Simulation summary

crystal; symmetry; method; remark; formation energy [eV/atom]
monoclinic KMnO₂; P2/c; DFT-HSE06; doubtful: it includes the strain energy of another functional's geometry; -1.8
Mg3SeTe2; I-4m2; PBEsol+D3; -; -0.9
MgNi2Ga; P4/mmm; TM; -; -0.3
Au2Ni2AsP; P4mm; MS-PBEl; doubtful: it includes the strain energy of another functional's geometry; 0.0